Calculated properties

With r2SCAN, we obtain for an O atom (bonded to 1 In and 2 Ga; to 2 In and 2 Ga without the defect; 2.82 Å from the defect) at an O vacancy holding two H (charge +2; as one H on metal and a hydroxyl; the missing O was bonded to 1 In and 2 Ga; nearest metals Ga at 1.8 Å, In at 2.2 Å, Ga at 2.5 Å, Ga at 3.4 Å and Ga at 3.8 Å) in amorphous 2:3:1 indium-gallium-zinc oxide (remark: not checked against measurements; a learned potential made the glass; without the cell's charged background, about 0.2 eV higher per unit of positive charge; with the core hole its sign may differ) an O 1s BE shift (initial state only) vs. mean O BE of the defect-free film of -0.28 eV and a ΔE_B(O 1s, initial state) with respect to the same site in the defect-free cell of -0.14 eV. Calculations on an O atom (bonded to 3 In and 1 Ga; 2.98 Å from the defect) at interstitial H (charge -1; as H on metal; nearest metals Zn at 1.6 Å, Ga at 1.8 Å, In at 2.8 Å, In at 3.1 Å and In at 3.3 Å) in amorphous 2:1:2 indium-gallium-zinc oxide with r2SCAN (remark: not checked against measurements; a learned potential made the glass; usually not the lowest form at this charge; without the cell's charged background, about 0.2 eV higher per unit of positive charge; with the core hole its sign may differ) yield an O 1s BE shift (initial state only) vs. mean O BE of the defect-free film of -0.15 eV and a ΔE_B(O 1s, initial state) with respect to the same site in the defect-free cell of 0.04 eV. Calculations on an O atom (bonded to 1 In, 1 Ga and 2 Zn; 2.54 Å from the defect) at interstitial H (charge -1; as H on metal; nearest metals Zn at 1.7 Å, Zn at 1.7 Å, Zn at 2.6 Å, Zn at 2.7 Å and Zn at 3.0 Å) in amorphous 2:1:3 indium-gallium-zinc oxide with r2SCAN (remark: not checked against measurements; a learned potential made the glass; usually not the lowest form at this charge; includes a lasting rearrangement of the glass; without the cell's charged background, about 0.2 eV higher per unit of positive charge; with the core hole its sign may differ) yield an O 1s BE shift (initial state only) vs. mean O BE of the defect-free film of 0.66 eV and a ΔE_B(O 1s, initial state) with respect to the same site in the defect-free cell of -0.06 eV. With r2SCAN, we obtain for an O atom (bonded to 4 Zn; 3.98 Å from the defect) at interstitial H (charge -1; as H on metal; nearest metals Zn at 1.7 Å, Zn at 1.8 Å, Zn at 2.2 Å, Zn at 2.7 Å and Zn at 2.7 Å) in amorphous In-Zn mixed oxide with a molar In-to-Zn ratio of 1:5 (remark: not checked against measurements; a learned potential made the glass; usually not the lowest form at this charge; without the cell's charged background, about 0.2 eV higher per unit of positive charge; with the core hole its sign may differ) an O 1s BE shift (initial state only) vs. mean O BE of the defect-free film of 0.04 eV and a ΔE_B(O 1s, initial state) with respect to the same site in the defect-free cell of -0.05 eV. With r2SCAN, we obtain for an O atom (bonded to 4 In; to 3 In without the defect; 2.77 Å from the defect) at an O vacancy with one H 2.3 Å away (charge -1; as H on metal; the missing O was bonded to 3 In; the metals nearest to the vacant site are In at 1.3 Å, In at 2.0 Å, In at 2.5 Å, In at 3.7 Å and In at 3.8 Å) in amorphous In-Ga oxide (In:Ga = 3:1) (remark: not checked against measurements; a learned potential made the glass; the structure isn't a minimum in HSE06; it may ionize in a larger cell; metals trap two of the electrons, and in HSE06 such forms are almost never as stable as charge +1; without the cell's charged background, about 0.2 eV higher per unit of positive charge; with the core hole its sign may differ) an O 1s BE shift (initial state only) vs. mean O BE of the defect-free film of 0.32 eV and a ΔE_B(O 1s, initial state) with respect to the same site in the defect-free cell of 0.36 eV. Calculations on an O atom (bonded to 3 In; 2.24 Å from the defect) at an O vacancy (charge +2; the missing O was bonded to 3 In; nearest metals In at 2.5 Å, In at 2.6 Å, In at 2.6 Å, In at 3.4 Å and In at 3.4 Å) in amorphous In-Zn oxide (In:Zn = 5:1) with r2SCAN (remark: not checked against measurements; a learned potential made the glass; without the cell's charged background, about 0.2 eV higher per unit of positive charge; with the core hole its sign may differ) yield an O 1s BE shift (initial state only) vs. mean O BE of the defect-free film of 0.32 eV and a ΔE_B(O 1s, initial state) with respect to the same site in the defect-free cell of 0.49 eV. With r2SCAN, we obtain for an O atom (bonded to 3 Ga; 2.68 Å from the defect) at an O vacancy holding one H (charge -1; as H on metal; the missing O was bonded to 3 Ga; nearest metals Ga at 1.9 Å, Ga at 2.1 Å, Ga at 2.2 Å, Ga at 3.2 Å and Ga at 3.3 Å) in amorphous In-Ga mixed oxide with a molar In-to-Ga ratio of 1:5 (remark: not checked against measurements; a learned potential made the glass; metals trap two of the electrons, and in HSE06 such forms are almost never as stable as charge +1; without the cell's charged background, about 0.2 eV higher per unit of positive charge; with the core hole its sign may differ) an O 1s BE shift (initial state only) vs. mean O BE of the defect-free film of 0.06 eV and a ΔE_B(O 1s, initial state) with respect to the same site in the defect-free cell of 0.25 eV. Calculations on an O atom (bonded to 3 In; to 2 In and 1 Ga without the defect; 2.26 Å from the defect) at interstitial H (charge -1; as H on metal; nearest metals Ga at 1.5 Å, In at 2.3 Å, Ga at 3.4 Å, Ga at 3.7 Å and Zn at 3.8 Å) in amorphous In-Ga-Zn oxide (In:Ga:Zn = 3:2:1) with r2SCAN (remark: not checked against measurements; a learned potential made the glass; usually not the lowest form at this charge; includes a lasting rearrangement of the glass; without the cell's charged background, about 0.2 eV higher per unit of positive charge; with the core hole its sign may differ) yield an O 1s BE shift (initial state only) vs. mean O BE of the defect-free film of -0.54 eV and a ΔE_B(O 1s, initial state) with respect to the same site in the defect-free cell of -0.57 eV. Calculations on an O atom (bonded to 1 In and 3 Zn; 3.57 Å from the defect) at interstitial H (charge +1; as a hydroxyl; nearest metals Zn at 2.3 Å, Ga at 2.6 Å, Ga at 2.7 Å, In at 2.9 Å and Zn at 2.9 Å) in amorphous In-Ga-Zn oxide (In:Ga:Zn = 1:1:4) with r2SCAN (remark: not checked against measurements; a learned potential made the glass; without the cell's charged background, about 0.2 eV higher per unit of positive charge; with the core hole its sign may differ) yield an O 1s BE shift (initial state only) vs. mean O BE of the defect-free film of 0.14 eV and a ΔE_B(O 1s, initial state) with respect to the same site in the defect-free cell of 0.08 eV. With r2SCAN, we obtain for an O atom (bonded to 1 In and 2 Ga; 3.22 Å from the defect) at an O vacancy (charge +2; the missing O was bonded to 1 In and 2 Ga; nearest metals In at 2.1 Å, Ga at 2.2 Å, Ga at 2.4 Å, Ga at 3.0 Å and Ga at 3.7 Å) in amorphous In-Ga mixed oxide with a molar In-to-Ga ratio of 1:2 (remark: not checked against measurements; a learned potential made the glass; includes a lasting rearrangement of the glass; without the cell's charged background, about 0.2 eV higher per unit of positive charge; with the core hole its sign may differ) an O 1s BE shift (initial state only) vs. mean O BE of the defect-free film of 0.11 eV and a ΔE_B(O 1s, initial state) with respect to the same site in the defect-free cell of -0.41 eV. With r2SCAN, we obtain for an O atom (bonded to 3 Ga; to 2 Ga and 1 Zn without the defect; 1.87 Å from the defect) at an O vacancy (charge +2; the missing O was bonded to 2 Ga and 1 Zn; nearest metals Ga at 2.0 Å, Ga at 2.3 Å, Zn at 2.5 Å, Ga at 3.1 Å and Ga at 3.4 Å) in amorphous Ga-Zn mixed oxide with a molar Ga-to-Zn ratio of 2:1 (remark: not checked against measurements; a learned potential made the glass; includes a lasting rearrangement of the glass; without the cell's charged background, about 0.2 eV higher per unit of positive charge; with the core hole its sign may differ) an O 1s BE shift (initial state only) vs. mean O BE of the defect-free film of 0.91 eV and a ΔE_B(O 1s, initial state) with respect to the same site in the defect-free cell of 0.90 eV. Calculations on an O atom (bonded to 2 Ga and 1 Zn; 2.79 Å from the defect) at an O vacancy holding one H (charge +1; as H on metal; the missing O was bonded to 3 Ga; nearest metals Ga at 1.6 Å, Ga at 1.9 Å, Ga at 3.0 Å, Ga at 3.2 Å and Ga at 3.6 Å) in amorphous Ga-Zn mixed oxide with a molar Ga-to-Zn ratio of 5:1 with r2SCAN (remark: not checked against measurements; a learned potential made the glass; includes a lasting rearrangement of the glass; without the cell's charged background, about 0.2 eV higher per unit of positive charge; with the core hole its sign may differ) yield an O 1s BE shift (initial state only) vs. mean O BE of the defect-free film of -0.07 eV and a ΔE_B(O 1s, initial state) with respect to the same site in the defect-free cell of 0.33 eV. With r2SCAN, we obtain for an O atom (bonded to 3 In; 3.14 Å from the defect) at an O vacancy (charge +2; the missing O was bonded to 3 In and 1 Ga; nearest metals In at 2.4 Å, In at 2.5 Å, Ga at 2.7 Å, In at 2.7 Å and Ga at 3.2 Å) in amorphous In-Ga mixed oxide with a molar In-to-Ga ratio of 1:1 (remark: not checked against measurements; a learned potential made the glass; the structure isn't a minimum in HSE06; without the cell's charged background, about 0.2 eV higher per unit of positive charge; with the core hole its sign may differ) an O 1s BE shift (initial state only) vs. mean O BE of the defect-free film of -0.38 eV and a ΔE_B(O 1s, initial state) with respect to the same site in the defect-free cell of 0.27 eV. With r2SCAN, we obtain for an O atom (bonded to 4 Zn; to 5 Zn without the defect; 3.25 Å from the defect) at an O vacancy with one H 2.4 Å away (charge -1; as H on metal; the missing O was bonded to 4 Zn; the metals nearest to the vacant site are Zn at 1.6 Å, Zn at 1.6 Å, Zn at 1.8 Å, Zn at 2.3 Å and Zn at 3.2 Å) in amorphous Ga-Zn mixed oxide with a molar Ga-to-Zn ratio of 1:5 (remark: not checked against measurements; a learned potential made the glass; the structure isn't a minimum in HSE06; it may ionize in a larger cell; metals trap two of the electrons, and in HSE06 such forms are almost never as stable as charge +1; without the cell's charged background, about 0.2 eV higher per unit of positive charge; with the core hole its sign may differ) an O 1s BE shift (initial state only) vs. mean O BE of the defect-free film of -0.64 eV and a ΔE_B(O 1s, initial state) with respect to the same site in the defect-free cell of -0.36 eV. With r2SCAN, we obtain for an O atom (bonded to 2 Ga and 1 Zn; 3.07 Å from the defect) at an O vacancy (charge 0; the missing O was bonded to 3 Ga; nearest metals Ga at 2.2 Å, Ga at 2.3 Å, Ga at 2.3 Å, Zn at 2.8 Å and Ga at 3.1 Å) in amorphous 1:4:1 indium-gallium-zinc oxide (remark: not checked against measurements; a learned potential made the glass; includes a lasting rearrangement of the glass; with the core hole its sign may differ) an O 1s BE shift (initial state only) vs. mean O BE of the defect-free film of 0.19 eV and a ΔE_B(O 1s, initial state) with respect to the same site in the defect-free cell of -0.11 eV. Calculations on an O atom (bonded to 2 Ga and 1 Zn; to 1 In, 2 Ga and 1 Zn without the defect; 2.51 Å from the defect) at an O vacancy with one H 2.5 Å away (charge -1; as H on metal; the missing O was bonded to 1 In and 2 Zn; the metals nearest to the vacant site are Zn at 1.2 Å, In at 1.9 Å, Zn at 2.8 Å, Ga at 3.1 Å and Ga at 3.4 Å) in amorphous InGaZnO4 of low density (5.24 g/cm³) with r2SCAN (remark: not checked against measurements; a learned potential made the glass; metals trap two of the electrons, and in HSE06 such forms are almost never as stable as charge +1; without the cell's charged background, about 0.2 eV higher per unit of positive charge; with the core hole its sign may differ) yield an O 1s BE shift (initial state only) vs. mean O BE of the defect-free film of 0.83 eV and a ΔE_B(O 1s, initial state) with respect to the same site in the defect-free cell of -0.04 eV. With r2SCAN, we obtain for an O atom (bonded to 1 Ga and 2 Zn; 2.79 Å from the defect) at an O vacancy (charge 0; the missing O was bonded to 1 Ga and 2 Zn; nearest metals Zn at 1.4 Å, Ga at 1.7 Å, Zn at 1.9 Å, Ga at 3.1 Å and Ga at 3.4 Å) in amorphous Ga-Zn mixed oxide with a molar Ga-to-Zn ratio of 1:1 (remark: not checked against measurements; a learned potential made the glass; with the core hole its sign may differ) an O 1s BE shift (initial state only) vs. mean O BE of the defect-free film of -0.41 eV and a ΔE_B(O 1s, initial state) with respect to the same site in the defect-free cell of 0.04 eV. With r2SCAN, we obtain for an O atom (bonded to 3 In and 1 Ga; 2.56 Å from the defect) at interstitial H (charge -1; as a hydroxyl; nearest metals In at 2.6 Å, Zn at 2.8 Å, In at 2.8 Å, In at 2.9 Å and In at 3.0 Å) in amorphous 3:1:1 indium-gallium-zinc oxide (remark: not checked against measurements; a learned potential made the glass; it may ionize in a larger cell; metals trap two of the electrons, and in HSE06 such forms are almost never as stable as charge +1; includes a lasting rearrangement of the glass; without the cell's charged background, about 0.2 eV higher per unit of positive charge; with the core hole its sign may differ) an O 1s BE shift (initial state only) vs. mean O BE of the defect-free film of -0.30 eV and a ΔE_B(O 1s, initial state) with respect to the same site in the defect-free cell of -0.11 eV. With r2SCAN, we obtain for an O atom (bonded to 3 In; 3.58 Å from the defect) at an O vacancy (charge 0; the missing O was bonded to 4 In; nearest metals In at 1.8 Å, In at 1.9 Å, In at 2.2 Å, In at 2.9 Å and In at 3.5 Å) in In2O3 in the amorphous phase (remark: not checked against measurements; a learned potential made the glass; it may ionize in a larger cell; with the core hole its sign may differ) an O 1s BE shift (initial state only) vs. mean O BE of the defect-free film of -0.08 eV and a ΔE_B(O 1s, initial state) with respect to the same site in the defect-free cell of 0.02 eV. Calculations on an O atom (bonded to 2 In and 2 Ga; 2.51 Å from the defect) at interstitial H (charge +1; as a hydroxyl; nearest metals Ga at 2.4 Å, Ga at 2.4 Å, Ga at 2.4 Å, In at 2.8 Å and In at 2.9 Å) in amorphous In-Ga oxide (In:Ga = 2:1) with r2SCAN (remark: not checked against measurements; a learned potential made the glass; without the cell's charged background, about 0.2 eV higher per unit of positive charge; with the core hole its sign may differ) yield an O 1s BE shift (initial state only) vs. mean O BE of the defect-free film of 0.69 eV and a ΔE_B(O 1s, initial state) with respect to the same site in the defect-free cell of 0.31 eV. Calculations on an O atom (bonded to 2 Ga and 1 Zn; 2.76 Å from the defect) at an O vacancy holding one H (charge -1; as H on metal; the missing O was bonded to 1 In, 1 Ga and 1 Zn; nearest metals In at 1.6 Å, Zn at 1.9 Å, Ga at 2.1 Å, Ga at 3.1 Å and Ga at 3.3 Å) in amorphous In-Ga-Zn oxide (In:Ga:Zn = 1:2:1) with r2SCAN (remark: not checked against measurements; a learned potential made the glass; it may ionize in a larger cell; metals trap two of the electrons, and in HSE06 such forms are almost never as stable as charge +1; includes a lasting rearrangement of the glass; without the cell's charged background, about 0.2 eV higher per unit of positive charge; with the core hole its sign may differ) yield an O 1s BE shift (initial state only) vs. mean O BE of the defect-free film of 0.24 eV and a ΔE_B(O 1s, initial state) with respect to the same site in the defect-free cell of 0.08 eV. With r2SCAN, we obtain for an O atom (bonded to 3 In and 1 Zn; 3.46 Å from the defect) at interstitial H (charge -1; as H on metal; nearest metals Zn at 1.8 Å, In at 1.9 Å, Zn at 2.3 Å, Zn at 2.9 Å and In at 3.5 Å) in amorphous In-Zn oxide (In:Zn = 2:1) (remark: not checked against measurements; a learned potential made the glass; usually not the lowest form at this charge; without the cell's charged background, about 0.2 eV higher per unit of positive charge; with the core hole its sign may differ) an O 1s BE shift (initial state only) vs. mean O BE of the defect-free film of -0.30 eV and a ΔE_B(O 1s, initial state) with respect to the same site in the defect-free cell of 0.01 eV. With r2SCAN, we obtain for an O atom (bonded to 3 In; 2.65 Å from the defect) at an O vacancy holding one H (charge -1; as H on metal; the missing O was bonded to 1 In, 2 Ga and 1 Zn; nearest metals Ga at 1.6 Å, Ga at 1.6 Å, Zn at 2.1 Å, In at 2.1 Å and In at 3.7 Å) in amorphous 2:1:1 indium-gallium-zinc oxide (remark: not checked against measurements; a learned potential made the glass; it may ionize in a larger cell; metals trap two of the electrons, and in HSE06 such forms are almost never as stable as charge +1; without the cell's charged background, about 0.2 eV higher per unit of positive charge; with the core hole its sign may differ) an O 1s BE shift (initial state only) vs. mean O BE of the defect-free film of -0.23 eV and a ΔE_B(O 1s, initial state) with respect to the same site in the defect-free cell of -0.13 eV. With r2SCAN, we obtain for an O atom (bonded to 2 In and 2 Zn; 3.89 Å from the defect) at interstitial H (charge -1; as a hydroxyl; nearest metals In at 2.5 Å, In at 2.6 Å, In at 2.8 Å, In at 2.9 Å and In at 3.3 Å) in amorphous In-Zn oxide (In:Zn = 1:2) (remark: not checked against measurements; a learned potential made the glass; metals trap two of the electrons, and in HSE06 such forms are almost never as stable as charge +1; includes a lasting rearrangement of the glass; without the cell's charged background, about 0.2 eV higher per unit of positive charge; with the core hole its sign may differ) an O 1s BE shift (initial state only) vs. mean O BE of the defect-free film of -0.11 eV and a ΔE_B(O 1s, initial state) with respect to the same site in the defect-free cell of 0.10 eV. Calculations on an O atom (bonded to 4 In; to 3 In without the defect; 2.63 Å from the defect) at an O vacancy with one H 2.0 Å away (charge -1; as H on metal; the missing O was bonded to 3 In; the metals nearest to the vacant site are In at 1.7 Å, In at 1.7 Å, In at 2.2 Å, Ga at 3.6 Å and Ga at 3.6 Å) in amorphous 3:1:2 indium-gallium-zinc oxide with r2SCAN (remark: not checked against measurements; a learned potential made the glass; metals trap two of the electrons, and in HSE06 such forms are almost never as stable as charge +1; without the cell's charged background, about 0.2 eV higher per unit of positive charge; with the core hole its sign may differ) yield an O 1s BE shift (initial state only) vs. mean O BE of the defect-free film of 0.18 eV and a ΔE_B(O 1s, initial state) with respect to the same site in the defect-free cell of 0.16 eV. Calculations on an O atom (bonded to 3 In; 3.56 Å from the defect) at interstitial H (charge -1; as a hydroxyl; nearest metals Zn at 2.3 Å, Zn at 2.4 Å, In at 2.5 Å, Zn at 2.7 Å and Ga at 2.8 Å) in amorphous 5:1:3 indium-gallium-zinc oxide with r2SCAN (remark: not checked against measurements; a learned potential made the glass; the structure isn't a minimum in HSE06; it may ionize in a larger cell; metals trap two of the electrons, and in HSE06 such forms are almost never as stable as charge +1; includes a lasting rearrangement of the glass; without the cell's charged background, about 0.2 eV higher per unit of positive charge; with the core hole its sign may differ) yield an O 1s BE shift (initial state only) vs. mean O BE of the defect-free film of -0.36 eV and a ΔE_B(O 1s, initial state) with respect to the same site in the defect-free cell of -0.01 eV. Calculations on an O atom (bonded to 3 In and 1 Zn; 2.97 Å from the defect) at an O vacancy with one H 3.7 Å away (charge -1; as H on metal; the missing O was bonded to 1 In, 1 Ga and 2 Zn; the metals nearest to the vacant site are Zn at 1.6 Å, In at 2.0 Å, In at 2.2 Å, Zn at 2.3 Å and Ga at 3.0 Å) in amorphous In-Ga-Zn oxide (In:Ga:Zn = 4:2:3) with r2SCAN (remark: not checked against measurements; a learned potential made the glass; it may ionize in a larger cell; metals trap two of the electrons, and in HSE06 such forms are almost never as stable as charge +1; without the cell's charged background, about 0.2 eV higher per unit of positive charge; with the core hole its sign may differ) yield an O 1s BE shift (initial state only) vs. mean O BE of the defect-free film of 0.24 eV and a ΔE_B(O 1s, initial state) with respect to the same site in the defect-free cell of 0.14 eV. Calculations on an O atom (bonded to 1 Ga and 2 Zn; 3.04 Å from the defect) at interstitial H (charge -1; as a hydroxyl; nearest metals Ga at 2.5 Å, Zn at 2.5 Å, In at 3.0 Å, In at 3.0 Å and Ga at 3.0 Å) in amorphous In-Ga-Zn oxide (In:Ga:Zn = 1:3:6) with r2SCAN (remark: not checked against measurements; a learned potential made the glass; it may ionize in a larger cell; metals trap two of the electrons, and in HSE06 such forms are almost never as stable as charge +1; without the cell's charged background, about 0.2 eV higher per unit of positive charge; with the core hole its sign may differ) yield an O 1s BE shift (initial state only) vs. mean O BE of the defect-free film of -0.42 eV and a ΔE_B(O 1s, initial state) with respect to the same site in the defect-free cell of -0.17 eV. Calculations on an O atom (bonded to 2 Ga and 1 Zn; 2.91 Å from the defect) at interstitial H (charge +1; as a hydroxyl; nearest metals Zn at 2.3 Å, Zn at 2.5 Å, Ga at 2.6 Å, Zn at 2.8 Å and Ga at 2.9 Å) in amorphous Ga-Zn mixed oxide with a molar Ga-to-Zn ratio of 1:2 with r2SCAN (remark: not checked against measurements; a learned potential made the glass; includes a lasting rearrangement of the glass; without the cell's charged background, about 0.2 eV higher per unit of positive charge; with the core hole its sign may differ) yield an O 1s BE shift (initial state only) vs. mean O BE of the defect-free film of -0.22 eV and a ΔE_B(O 1s, initial state) with respect to the same site in the defect-free cell of 0.01 eV. With r2SCAN, we obtain for an O atom (neighbours Zn at 1.92 Å (which has 4 O), Zn at 1.98 Å (4 O), In at 2.12 Å (5 O), In at 2.53 Å (5 O); 2.38 Å from the defect) at an O vacancy with one H 4.1 Å away (charge -1; as H on metal; the missing O was bonded to 2 In and 2 Zn; the metals nearest to the vacant site are Zn at 1.6 Å, In at 1.8 Å, In at 2.5 Å, In at 3.1 Å and Zn at 3.3 Å) in amorphous In-Zn mixed oxide with a molar In-to-Zn ratio of 1:1 (remark: not checked against measurements; a learned potential made the glass; metals trap two of the electrons, and in HSE06 such forms are almost never as stable as charge +1; without the cell's charged background, about 0.2 eV higher per unit of positive charge; with the core hole its sign may differ) an O 1s BE shift (initial state only) vs. mean O BE of the defect-free film of -0.55 eV and a ΔE_B(O 1s, initial state) with respect to the same site in the defect-free cell of -0.47 eV.